DFT results

the reaction MoOF3* → MoOF2* + F* on Mo(110) precovered with 10.7 O per nm², 1.12 nm² cell; RPBE//rev-vdW-DF2 (remark: the layer has a lower arrangement that the search missed; the layer rearranges into a higher form than its reference, and a lower one may exist; the clean surface was searched harder than the layer); ΔΔE_TS (covered − clean, each vs. gas phase) 2.35 eV
reaction RuCp2* → Ru(cyclo[CCHCHCHCH])(Cp)* + H* on Ru(0001) precovered with 7.5 NH per nm², slab area 1.59 × 10⁻¹⁴ cm² per cell; rev-vdW-DF2 (remark: this method missed its lab check on clean surfaces' barriers; it binds differently on the clean surface); ΔΔE_TS (covered − clean, each vs. gas phase) 0.61 eV